First-principles data

When TiTaNbC3 (Imm2, #44) is calculated with rMS-RPBEl, the theoretical bandgap energy is 0.00 eV.

We ran GGA-PBEsol on AgCu7 (Fm-3m) and found that its Poisson's ratio (Voigt–Reuss–Hill average) is 0.333, its speed of sound (longitudinal, polycrystalline) is 5.010 km/s, its vt (polycrystal) is 2.506 km/s and its Debye temperature (elastic) is 365.0 K.

When ilmenite-type LiNbO3 (R-3) is calculated with DD-r2SCANH, the theoretical bandgap energy is 6.51 eV. Experimentally, LiNbO3 (R3c) has a band gap of 4.0 eV (approximate value).

We ran revPBE0 on InGa3Te10 (Cm, #8) (remark: doubtful: it includes the strain energy of another functional's geometry) and found that its formation energy referenced to the Cc phases of In2Te5 and Ga2Te5 is 5.355 meV/atom.